Computed values

When a zinc divacancy in GaInO<sub>4</sub>Zn (space group P2/m) (Ga and Zn ordered in rows, charge -1, spin 1/2, about C1 symmetry) is calculated with r2SCAN on HSE06 geometries, the net spin on all the Ga atoms is 0.00 electrons, the net spin on all the In atoms is 0.00 electrons, the net spin on all the O atoms is 1.00 electrons and the net spin on all the Zn atoms is 0.00 electrons.